[r2SCAN + T-matrix and Boltzmann transport] alpha-GaN, point defect Bi_{Ga}, charge +2, no free-carrier scattering, 1e20 defects/cm³ (remark: this method missed its lab check on dopants that give free carriers): mean phonon-defect scattering rate from the mass change alone (1 THz) = 0.21 ns⁻¹, mean phonon-defect scattering rate from the mass change alone (1.5 THz) = 1.4 ns⁻¹, mean phonon-defect scattering rate from the mass change alone (2 THz) = 6.7 ns⁻¹, mean phonon-defect scattering rate from the mass change alone (3 THz) = 140 ns⁻¹, mean phonon-defect scattering rate from the mass change alone (4 THz) = 69 ns⁻¹, mean phonon-defect scattering rate from the mass change alone (6 THz) = 34 ns⁻¹
[r2SCAN + T-matrix and Boltzmann transport] β-Ga₂O₃ [C2/m], point defect Ce_{Ga}, octahedral Ga site, charge +1, no free-carrier scattering, 1e20 defects/cm³ (remark: this method missed its lab check on dopants that give free carriers; the longest shear waves are probably too slow): mean phonon-defect scattering rate from the mass change alone (1 THz) = 0.091 ns⁻¹